Simulation summary

HSE06 run on WMoS3Se, atomically thin sheet, uniaxial ΔL/L0 = +1% along the in-plane direction orthogonal to a shortest lattice vector (remark: without LO-TO splitting) finished: highest-frequency Γ mode without LO–TO splitting = 459 cm-1
r2SCAN run on CrSe2, atomically thin sheet (remark: not the ground state; without LO-TO splitting) finished: highest-frequency Γ mode without LO–TO splitting = 244 cm-1
PET-OMat-S (machine-learned potential) run on Co4VGe in Pmc21, no. 26 (remark: without LO-TO splitting) finished: highest-frequency Γ mode without LO–TO splitting = 284 cm-1
MACE-MPA-0 (machine-learned potential) run on Hf5Co in Cmmm (remark: without LO-TO splitting) finished: highest-frequency Γ mode without LO–TO splitting = 139 cm-1
PET-MAD-S 1.6 (machine-learned potential) run on CdZn3S2Te2 in R3m (remark: without LO-TO splitting) finished: highest-frequency Γ mode without LO–TO splitting = 321 cm-1
HSE06 run on Al8Ge in I4/mmm, no. 139 (remark: without LO-TO splitting) finished: highest-frequency Γ mode without LO–TO splitting = 287 cm-1
LDA run on Ca2GeS3 in C2/c, no. 15 (remark: without LO-TO splitting) finished: highest-frequency Γ mode without LO–TO splitting = 279 cm-1
r2SCAN run on BaCuSi2 in Cmcm (remark: without LO-TO splitting) finished: highest-frequency Γ mode without LO–TO splitting = 354 cm-1
SevenNet-l3i5+D3(BJ) (machine-learned potential) run on C20H12F2N4O4 in Cc, no. 9 (remark: without LO-TO splitting) finished: highest-frequency Γ mode without LO–TO splitting = 3204 cm-1
r2SCAN+D3(BJ) run on C6H15Cl3CuN2O in Pna21, no. 33 (remark: without LO-TO splitting) finished: highest-frequency Γ mode without LO–TO splitting = 3421 cm-1
PBEsol run on NbTiN in P4/nmm, no. 129 (remark: without LO-TO splitting) finished: highest-frequency Γ mode without LO–TO splitting = 611 cm-1
MACE-MPA-0 (machine-learned potential) run on BaPdPt2O6 in Cmmm, no. 65 (remark: without LO-TO splitting) finished: highest-frequency Γ mode without LO–TO splitting = 562 cm-1
PBEsol run on Co5SnAs2 in Immm, no. 71 (remark: without LO-TO splitting) finished: highest-frequency Γ mode without LO–TO splitting = 329 cm-1
PET-OMAD-S (machine-learned potential) run on AuGaClBr3 in P1, no. 1 (remark: without LO-TO splitting) finished: highest-frequency Γ mode without LO–TO splitting = 385 cm-1
PBEsol run on Sc3Sb2Se in Immm, no. 71 (remark: without LO-TO splitting) finished: highest-frequency Γ mode without LO–TO splitting = 249 cm-1
r2SCAN run on CoNi3 in I4/mmm, no. 139 (remark: without LO-TO splitting) finished: highest-frequency Γ mode without LO–TO splitting = 280 cm-1
SevenNet-0 (machine-learned potential) run on Pb2MgSnS4 in Pmm2, no. 25 (remark: without LO-TO splitting) finished: highest-frequency Γ mode without LO–TO splitting = 253 cm-1
HSE06 run on YSc2AlC in P4/mmm, no. 123 (remark: without LO-TO splitting) finished: highest-frequency Γ mode without LO–TO splitting = 469 cm-1
PET-MAD-S 1.6 (machine-learned potential) run on Sr2CdAuZn4 in Pm, no. 6 (remark: without LO-TO splitting) finished: highest-frequency Γ mode without LO–TO splitting = 177 cm-1
SevenNet-l3i5 (machine-learned potential) run on Sn4SSeTe2 in P4/mmm, no. 123 (remark: without LO-TO splitting) finished: highest-frequency Γ mode without LO–TO splitting = 140 cm-1
PET-MAD-S 1.6 (machine-learned potential) run on Mo4N3 in C2/m (remark: without LO-TO splitting) finished: highest-frequency Γ mode without LO–TO splitting = 564 cm-1
EAM (force field) run on Co4Cu3 in I4/mmm, no. 139 (remark: without LO-TO splitting) finished: highest-frequency Γ mode without LO–TO splitting = 298 cm-1
MACE-MPA-0 (machine-learned potential) run on VAu3 in Pm-3m, no. 221 (remark: without LO-TO splitting) finished: highest-frequency Γ mode without LO–TO splitting = 135 cm-1
PBEsol run on Nb4W2CoAl in R-3m, no. 166 (remark: without LO-TO splitting) finished: highest-frequency Γ mode without LO–TO splitting = 320 cm-1
MACE-MPA-0 (machine-learned potential) run on WVO4 in I41md, no. 109 (remark: doubtful: it relaxed to a cell whose proportions differ from the given one's by over 8%; without LO-TO splitting) finished: highest-frequency Γ mode without LO–TO splitting = 708 cm-1
PBEsol run on Cs2NbO3F in I4mm, no. 107 (remark: without LO-TO splitting) finished: highest-frequency Γ mode without LO–TO splitting = 793 cm-1
PET-OMAD-S (machine-learned potential) run on In3Lu4Ga in P4/mmm, no. 123 (remark: without LO-TO splitting) finished: highest-frequency Γ mode without LO–TO splitting = 157 cm-1
SevenNet-l3i5 (machine-learned potential) run on CaAgF4 in I4/mcm, no. 140 (remark: without LO-TO splitting) finished: highest-frequency Γ mode without LO–TO splitting = 389 cm-1
MACE-MPA-0 (machine-learned potential) run on Ba4AsBr5 in Immm, no. 71 (remark: without LO-TO splitting) finished: highest-frequency Γ mode without LO–TO splitting = 131 cm-1
r2SCAN run on CaGdPTe in R3m, no. 160 (remark: without LO-TO splitting) finished: highest-frequency Γ mode without LO–TO splitting = 248 cm-1
MACE-MPA-0+D3(BJ) (machine-learned potential) run on Sn2TeS6 in P-31m, no. 162 (remark: without LO-TO splitting) finished: highest-frequency Γ mode without LO–TO splitting = 328 cm-1
r2SCAN+D3(BJ) run on C8H6Se2 in P21/c, no. 14, 1.5 GPa (remark: without LO-TO splitting) finished: highest-frequency Γ mode without LO–TO splitting = 3253 cm-1